Computed values

1. CaZnCu4 (space group P-6m2): GGA-PBEsol (remark: doubtful) mixing energy relative to CaCu₅ and CaZn₅ in the P6/mmm structure -11.57 meV per atom